[transition-state theory on r2SCAN+rVV10] bare TiN(100), (1-ethyl-1,4-cyclohexadiene)(ethylbenzene)ruthenium adsorbed on a full inhibitor layer of acetic acid (bound by AcOH → C2H3O2* + ½ H2; 5.6 per nm²), 1.78 nm² cell, gas at 10 Pa (remark: not checked against measurements; its electronic state is in doubt; with estimated vibrations): log10(θ) at adsorption-desorption equilibrium for the intact molecule, 250 °C, reactions ignored = -10.0
[RPBE//rev-vdW-DF2] surface reaction AlH3* + CuI* ⟶ AlH3I* + Cu* on the Al-terminated (001) slab of θ-phase CuAl2 (remark: this method puts whole depositions too far uphill; the surface itself rearranges): Δ_rE for separately adsorbed species = 0.23 eV
[PBEsol on r2SCAN+rVV10 geometries] a free-standing (010) film of 6 cation layers cut from brookite (Pbca) TiO2, indexed on a 9.2 × 5.4 × 5.1 Å cell, bare (remark: not checked against measurements; these methods wrongly put other TiO2 phases below rutile): excess energy over the rutile-type (P42/mnm) bulk crystal = 190.1 meV per cation, relative energy of the corresponding bulk phase (bulk rutile, P42/mnm, taken as zero) = -41.9 meV per cation
[r2SCAN+rVV10 with HSE06 band edges] wurtzite CdSe (space group P6_3mc, hexagonal), ruthenium interstitial, in the growth that favours it most, with chemical potentials relative to the elements of 0 eV for Ru (remark: a lower state may be missing; an unsure finite-size correction; not checked against measurements): defect formation energy of the +4 charge state for E_F at the valence band edge = 2.29 eV, defect formation energy of the +3 charge state for E_F at the valence band edge = 1.65 eV
[HSE06] V_O in a-In-Ga-O (In:Ga = 1:1), 180-atom sample no. 2, Fermi level at the conduction band minimum, against ½O2 (remark: a learned potential made the glass; not checked against measurements): min. E_f over sites (charge state 0) = 2.54 eV
[ωB97M-V/C-PCM//B3LYP-D4] wet-etch step in which H3PO4 in water breaks the In-Sb bond of the InSb cluster model In(OH)2(H2O)-SbH2, 3 further explicit waters, etchant at 1 mol/L, a path on which the metal first binds the new group (remark: this method missed its lab check; includes the metal's uptake of water; the metal may hold too few waters): ΔG of the reactant complex vs. separated reactants (25 °C) = -37.6 kJ mol⁻¹, ΔG of TS1 for In-O bond formation at 25 °C with respect to the separate reactants = -24.0 kJ mol⁻¹, ΔG for forming the first intermediate, with the bond unbroken and a new non-water ligand on the metal, from the separate reactants at 25 °C = -74.0 kJ mol⁻¹, relative Gibbs energy of TS2 (2 H transfers, 25 °C, separated reactants = 0) = 64.9 kJ mol⁻¹, ΔG of the second intermediate vs. separated reactants (bond intact, new ligand other than H2O on the metal, 25 °C) = 10.6 kJ mol⁻¹, Gibbs free energy of TS3 (In-Sb bond cleavage) relative to the separated reactants at 25 °C = 16.6 kJ mol⁻¹
[rev-vdW-DF2//r2SCAN+rVV10] bare noncrystalline HfO2, reaction MoO2Cl2 → MoO2Cl* + Cl* at a full inhibitor layer of butanethiol (bound by BuSH → C4H9S* + H*; 0.8 per nm²), 1.19 nm² cell (remark: not checked against measurements; one patch of a glass that a learned potential made): final-state energy with products adsorbed, relative to reactants at infinite separation = -2.06 eV
[one-shot HSE06 on r2SCAN+rVV10 orbitals and geometries] a free-standing (101) film of 6 cation layers cut from tetragonal (P42/nmc) HfO2, indexed on a 3.6 × 3.6 × 5.2 Å cell, bare, doped with 2 Al for Hf and 1 O vacancy per 45 Å² cell, dopants in the outermost cation layer (remark: not checked against measurements; the doped film is only metastable; the k-mesh can miss a band edge): ionization energy (IE) on the side nearer the dopant atoms = 8.04 eV, IP (far surface) = 7.90 eV, electron affinity (E_vac − E_C), near-dopant face = 2.08 eV, E_EA at the face opposite the dopant side = 1.95 eV, calculated band gap (counting any surface states) = 6.0 eV
[RPBE//rev-vdW-DF2] CH3Cl* ⟶ CH3* + Cl* dissociation on the mixed Ru/Si-terminated (110) facet of RuSi (CsCl type) (remark: the reactant is unbound in this method, so this means little): activation energy from the adsorbed reactant = 1.27 eV
[PBE0-D3(BJ)//ωB97X-D3(BJ)] gas-phase ion-pair formation e⁻ + c-C3H6 → C3H5⁺ (SMILES [CH]1CC1) (rearranged) + H⁻ + e⁻, parent molecule: cyclopropane (remark: not checked against measurements): thermochemical threshold at 0 K = 10.91 eV
[HSE06] defect complex of an oxygen vacancy and an added hydrogen atom near the a-HfO2/a-InGa3Zn2O8 heterointerface, 0.1 Å into the amorphous HfO2 from interface 2 (remark: one site in one model; one charge is only metastable; the glass itself may hold the carrier; the passivant doesn't stay bonded at the defect; a nearby site is lower; a lower state of another sort isn't counted; this method missed its lab check): ε(+3/+1) − E_VBM, a-InGa3Zn2O8 = 3.14 eV
[CCSD(T)//ωB97X-D3(BJ)] gas-phase DEA reaction TeHI + e⁻ → TeH + I⁻ (remark: not checked against measurements): thermochemical threshold at 0 K = -1.43 eV
[r2SCAN] amorphous InGaZnO4 of low density (5.53 g/cm³), H atom (neighbours Zn at 1.60 Å (which has 2 O), In at 2.01 Å (5 O); nearest O at 2.81 and 2.82 Å) at an O vacancy holding one H (charge 0; as H on metal; the missing O was bonded to 2 In, 1 Ga and 1 Zn; nearest metals Zn at 1.6 Å, In at 2.1 Å, In at 2.7 Å, Ga at 3.2 Å and Zn at 3.5 Å) (remark: a learned potential made the glass; this form is never the stable one in HSE06): s-channel spin population in the atom's projector augmented-wave sphere = 0.052 electrons
[LAK] Al substituting for W in an amorphous Al2O3 capacitor with W(110) electrodes and 6.2 additional O atoms per nm², in the electrode's outer plane at interface 1, at a site bonded to 2 O + 6 W, 8.8×10¹³ per cm² (remark: one site in one model; unstable Bader basins): QTAIM atomic charge of Al = 1.77 e
[LAK ΔSCF on r2SCAN geometries] In-Ga-Zn oxide (amorphous, 2:1:2 metal atomic ratio), Zn atom (neighbours O at 1.93, 1.98, 2.01 and 2.04 Å; nearest metal Zn at 3.02 Å; 3.02 Å from the defect) at interstitial H (charge +1; as a hydroxyl; nearest metals Ga at 2.4 Å, In at 2.4 Å, In at 2.7 Å, Zn at 2.8 Å and Zn at 3.0 Å) (remark: not checked against measurements; a learned potential made the glass; without the cell's charged background, about 0.2 eV higher per unit of positive charge): Zn 2p core-level binding energy shift relative to the Zn average in the defect-free film = -0.09 eV
[PBEsol] SrTiO3 (perovskite), (111) film at +3% biaxial strain, space group Cc (remark: not checked against measurements): elastic strain energy relative to the stress-free state = 97.3 meV per formula unit, mean in-plane stress σ_∥ (tension positive) = 8.3 GPa
[HSE06] Ga vacancy with 2 added H near the amorphous Al2O3/amorphous InGa3Zn2O8 interface, 2.2 Å into the amorphous InGa3Zn2O8 from interface 1 (remark: one site in one model; this method missed its lab check): isotropic 17O hyperfine splitting constant of the atom bearing the most spin density, in the +3 charge state = -41.8 MHz
[r2SCAN+rVV10] hydroxylated bixbyite In2O3(111), with 3.4 bridging OH per nm², surface In atom (bonded to 5 O; 1.5 Å below the adsorbate-free surface's top heavy atom) beside the adsorbed product of the step O-H* + HfCl4 → O-HfCl3* + HCl, coverage 0.56 per nm² (remark: the product may have lower forms): smallest bonded In–O distance = 2.08 angstrom, distance from In to its farthest bonded O neighbor = 2.28 angstrom
[PBEsol] interstitial N at the coincidence interface of Pnma NiSi(010) with Ta-terminated WC-type TaN(0001), one solute atom per 1.42 nm², matched at 5:19 surface cells, rotated by 7.4°, TaN strained by 3.5% and -3% (remark: the same calculation in r2SCAN missed its lab check; an idealized interface, with no sites tried inside the TaN; the conductor would break within itself first): change in ideal work of separation per segregant atom, Rice-Wang thermodynamic model, segregant on the NiSi fracture surface (negative if embrittling) = 0.62 eV
[r2SCAN+rVV10] pseudomorphic V on Mo(110), 3 monolayers: surface work function = 3.74 eV, nearest-neighbour distance between first-layer atoms and substrate Mo atoms = 2.60 angstrom, Bader charge q per atom, first atomic layer = 0.29 e, magnitude of the Hirshfeld spin population N↑ − N↓ per atom in the top layer = 2.04 μ_B, d-band center of the topmost atomic layer (E_F = 0) = 0.66 eV
[harmonic transition-state theory on RPBE//rev-vdW-DF2] the reaction BH2OC(CH3)(CHC(CH3)(O))* → BHOC(CH3)(CHC(CH3)(O))* + H* on Co(0001): log10(k_rev/s⁻¹) at 300 °C, per site at unit coverages = 9.1, log10 of the reaction probability per gas-surface collision at 300 °C = -11.9
[ωB97M-V//ωB97X-D3(BJ)] gaseous Ga(CH2Ph)Cl, name: (benzyl)chlorogallium (remark: not checked against measurements): adiabatic electron affinity (AEA) = 2.25 eV
[optB88-vdW//r2SCAN+rVV10] hydroxylated monoclinic ZrO2(-111), with 4.5 bridging OH per nm², reaction O-H* + butanal → O-(butanal·H)*, 1.33 nm² cell (remark: r2SCAN+rVV10 missed its lab check on barriers; includes a rearrangement of the surface): energy barrier with respect to the adsorbed state = 0.77 eV
[ωB97M-V/SMD//B3LYP-D4] F⁻-mediated splitting of SiH2(OH)-Ge(GeH3)3 (SiGe model cluster) at its Si–Ge bond under aqueous conditions, 3 further explicit waters, etchant at 1 mol/L, associative path (remark: this method missed its lab check): free energy of the product complex with respect to the isolated reactants at 25 °C = -36.4 kJ mol⁻¹
[HSE06 on r2SCAN geometries] rhombohedral LiTaO3 (space group R3c, rhombohedral), LiNbO3-type structure, in tension along [2-1-10], other stresses relaxed (remark: the same calculation in r2SCAN missed its lab check): ideal tensile strength (ITS) estimate at the critical strain from r2SCAN = 11.1 GPa
[optB88-vdW//rev-vdW-DF2] alpha-Zr5Si4: heat of formation at 298 K from harmonic phonons = -0.853 eV atom⁻¹
[ωB97X-D3(BJ)] gaseous SiCpCl, name: chloro(cyclopentadienyl)silicon: minimum center–ligand bond length r(Si–C) = 2.135 angstrom, maximum Si–C distance (central atom to ligand) = 2.841 angstrom, R_Si–Cl = 2.134 angstrom, angle between the Si–Cl bond and the Si–Cp centroid vector = 125 deg
[r2SCAN on HSE06 geometries] 3C-SiC (space group F-43m, cubic), defect pair of a vacancy on the carbon sublattice and a substitutional nitrogen impurity at the carbon site, 3C polytype, charge 0, spin 1/2, about Cs symmetry, nucleus: C with 4 Si at 1.87 to 2.02 Å, 3.43 Å from the atom with the most spin, mean of 2 alike: Voronoi spin population of the atom = 0.051 electrons
[r2SCAN+rVV10] hydroxylated α-Al2O3(0001), with 15.3 bridging OH per nm², after replacing 10.2 OH per nm² by Br, 1.37 nm² cell (remark: a rebuilt layer, which a real surface needn't reach): ⟨q_Bader⟩, added Br, CN_Al = 1 = -0.78 e, average Br-Al distance for added Br with 1 bonded Al neighbors = 2.289 angstrom
[r2SCAN+rVV10] rutile TiO2 with 1 Mg for Ti and 1 O vacancy in 8 formula units, lowest arrangement found, stress-free, space group Cm (remark: not checked against measurements): oxygen character of the valence-band-edge states = 0.97, Ti contribution to the conduction band minimum = 0.94, O contribution to the conduction band minimum = 0.06
[r2SCAN] wurtzite GaN with 8.33% Y on the cation sublattice, stress-free, one quasi-random Ga44Y4N48 cell, uniform polarization reversal through the layered hexagonal structure (remark: not checked against measurements): polarization reversal barrier = 422.2 meV per formula unit, energy of the switched state referenced to the as-built state, dopants staying on the same sites = 0.4 meV per formula unit
[r2SCAN+rVV10//rev-vdW-DF2] BH3 on Mo(110) with 1.7 preadsorbed (CH3)3CN per nm², 1.75 nm² cell (remark: the same calculation in rev-vdW-DF2 missed its lab check on clean surfaces): adsorbate binding energy (negative = attractive) = -3.24 eV